compound	symmetry	system	functional	result
trigonal Li14P2N6O3	#147	neutral lithium monovacancy (V_Li) (9-fold site), supercell size: 25 atoms	PBEsol+D3(BJ)	total spin moment ms of the cell 1 μ_B; largest local magnetic moment (spin contribution) 0.074 μ_B
tetragonal MoW4	#87	neutral antisite tungsten on the molybdenum sublattice (W_Mo), supercell size: 25 atoms, chemical potential limit: W-rich	PET-OMat-S (machine-learned potential)	E_form 0.00 eV